Calculated properties

We ran HSE06 + Boltzmann transport with a constant mean free path on K2SrIn7 in Cmcm (r²SCAN geometry, a < b < c setting) (remark: not checked against measurements) and found that its transverse orbital magnetoresistance Δρ/ρ at Bλ = 100 T nm (averaged over three axes) is 3.8 %, its transverse orbital magnetoresistance Δρ/ρ at Bλ = 1000 T nm (averaged over three axes) is 53 %, its longitudinal Lorentz-force magnetoresistance Δρ/ρ0 (three-axis mean, B × mean free path = 100 T nm) is 1.7 % and its longitudinal Lorentz-force magnetoresistance Δρ/ρ0 (three-axis mean, B × mean free path = 1000 T nm) is 16 %.
When Re7B3 in P63mc (r2SCAN structure) is calculated with LAK + Boltzmann transport with a constant mean free path (remark: not checked against measurements), the transverse orbital magnetoresistance Δρ/ρ at Bλ = 100 T nm (averaged over three axes) is 1.9 %, the transverse orbital magnetoresistance Δρ/ρ at Bλ = 1000 T nm (averaged over three axes) is 47 %, the longitudinal Lorentz-force magnetoresistance Δρ/ρ0 (three-axis mean, B × mean free path = 100 T nm) is 0.67 % and the longitudinal Lorentz-force magnetoresistance Δρ/ρ0 (three-axis mean, B × mean free path = 1000 T nm) is 13 %.
We ran r²SCAN + SOC + Boltzmann transport with a constant mean free path on Y5Pd2In4 in Pbam (r2SCAN-optimized geometry with lattice parameters c < a < b) (remark: not checked against measurements) and found that its transverse orbital magnetoresistance Δρ/ρ at Bλ = 100 T nm (averaged over three axes) is 4.9 %, its transverse orbital magnetoresistance Δρ/ρ at Bλ = 1000 T nm (averaged over three axes) is 100 %, its longitudinal Lorentz-force magnetoresistance Δρ/ρ0 (three-axis mean, B × mean free path = 100 T nm) is 1.2 % and its longitudinal Lorentz-force magnetoresistance Δρ/ρ0 (three-axis mean, B × mean free path = 1000 T nm) is 12 %.
We ran r²SCAN + SOC + Boltzmann transport with a constant mean free path on YRh2Si in P63/mmc (after r2SCAN structural relaxation) (remark: not checked against measurements) and found that its transverse orbital magnetoresistance Δρ/ρ at Bλ = 100 T nm (averaged over three axes) is 5.6 %, its transverse orbital magnetoresistance Δρ/ρ at Bλ = 1000 T nm (averaged over three axes) is 100 %, its longitudinal Lorentz-force magnetoresistance Δρ/ρ0 (three-axis mean, B × mean free path = 100 T nm) is 2.1 % and its longitudinal Lorentz-force magnetoresistance Δρ/ρ0 (three-axis mean, B × mean free path = 1000 T nm) is 22 %.